{"compound": "single Si atom on a freestanding h-BN monolayer with one N vacancy", "system": "the relaxed defect's two sides differ, and one is called the upper", "method": "r2SCAN+rVV10", "remark": "r2SCAN+rVV10 missed the one such barrier measured; only between two bound sites, not for getting free; leaving the opening costs more", "barrier to pass through the sheet from where it lands (from above) [eV]": 2.78, "barrier to pass through the sheet from where it lands (from below) [eV]": 2.78}
{"compound": "Ca2MgPt2", "space_group": "Immm", "method": "RPBE", "remark": "not checked against measurements", "ρλ along the a axis at constant λ [×10⁻¹⁶ Ω m²]": 14.0, "product of bulk resistivity and electron mean free path for current along b, with constant mean free path [×10⁻¹⁶ Ω m²]": 13.1, "ρ₀λ product along c (constant mean free path approximation) [×10⁻¹⁶ Ω m²]": 20.5, "ρλ averaged over directions at constant λ [×10⁻¹⁶ Ω m²]": 15.3}
{"compound": "diffusion of the Co self-interstitial along the coincidence interface of Si-terminated CoSi2(111) with Ti(0001)", "system": "CSL-type match of 7:12 surface cells, in-plane rotation 10.9°, Ti strain -2.2% and -2.2%", "method": "r2SCAN meta-GGA", "remark": "this method missed its lab check; an idealized interface; the host has moments that may be an artifact; the defect probably lies lower away from the interface; not relaxed in its magnetic state; the interface was relaxed in a higher electronic state", "energy change on moving the defect from bulk CoSi2 to the boundary (negative if energetically favourable) [eV]": 0.08}
{"compound": "a 4-atom Cu cluster on Rh(111)", "system": "lowest form found, unreacted with the surface", "method": "r2SCAN+rVV10", "remark": "this method missed its lab check; the slab's magnetism may be an artefact", "−E_form per atom of the adsorbed cluster, relative to isolated adatoms (positive = stable) [eV]": 0.34, "energy cost of splitting off one atom as an isolated adatom [eV]": 0.50, "E_form per atom (vs. bulk metal) [eV]": 0.35, "per-atom atomization energy of the supported cluster, to free atoms and the bare surface [eV]": 3.79, "E_frag (2 + 2 atoms, fragments adsorbed) [eV]": 0.81}
{"compound": "wurtzite GaN with Be on 18.8% of the cation sites and compensating vacancies on 6.25% of the N sites", "system": "stress-free, one quasi-random Ga39Be9N45 cell", "method": "DFT-LDA", "remark": "not checked against measurements", "thickness-extensional coupling factor squared, k_t² [%]": 1.8}
{"compound": "bare Mo(110) slab", "system": "MoCl5 adsorbed on a full inhibitor layer of imidazole (bound by imidazole → C3H3N2* + ½ H2; 5.9 per nm²), less one molecule per cell,, slab cell with a surface area of 1.54 nm²", "method": "transition-state theory on optB88-vdW//r2SCAN+rVV10", "remark": "not checked against measurements; each molecule is taken to wait as the bound ion; the adsorbed precursor is ionized, so this holds only at about one per cell; with estimated vibrations", "Arrhenius activation energy for molecular desorption (400 °C) [eV]": 3.65, "lg(k_des/s⁻¹), molecular desorption, T = 250 °C": -18.3, "lg(k_des/s⁻¹), molecular desorption, T = 400 °C": -10.5, "lg(k_des/s⁻¹), molecular desorption, T = 550 °C": -5.5}
{"compound": "amorphous SiO2 with 4.1 OH per nm²", "system": "reaction O-H* + PH2(tBu) → O-PH(tBu)* + H2 (PH2(tBu) = (tert-butyl)phosphine), 1.45 nm² cell, gas at 10 Pa", "method": "transition-state theory on optB88-vdW//r2SCAN+rVV10", "remark": "r2SCAN+rVV10 missed its lab check on sticking probabilities; one patch of a glass that a learned potential made; the slab has a lower form; with estimated vibrations", "Arrhenius activation energy for reaction from the adsorbed state (250 °C) [eV]": 2.68, "base-10 logarithm of the unimolecular rate constant from the adsorbed state in s⁻¹ at 250 °C": -14.6, "log10 of the reverse rate constant in s⁻¹ at 250 °C": -9.3, "log10 of the reactive sticking probability at 250 °C": -22.5}
{"compound": "gas-phase activation of NH3 by Ir(acac)(CO)2 to give the oxidative-addition product IrH(acac)(NH2)(CO)2", "system": "acac: acetylacetonate", "method": "ωB97X-D3(BJ)", "remark": "the path may end in a higher isomer of the product", "d(N–H) of the broken bond in the product [Å]": 3.71, "Mayer bond index for the cleaved N-H bond in the product": 0.10, "product Ir-N bond length (bond formed by the reaction) [Å]": 2.11, "Mayer bond order between the newly bonded Ir and N atoms in the product": 0.66, "product Ir-H bond length (bond formed by the reaction) [Å]": 1.63, "Mayer bond order between the newly bonded Ir and H atoms in the product": 0.80}